1. clean TiN (100) facet, reaction C2H5O* → C2H5* + O* at a full inhibitor layer of ethanol (bound by EtOH → C2H5O* + ½ H2; 6.7 per nm²), 1.78 nm² supercell: RPBE//r2SCAN+rVV10 (remark: r2SCAN+rVV10 missed its lab check on layers' densities and losses; the products may lie far above their lowest places) reaction energy before product desorption 1.29 eV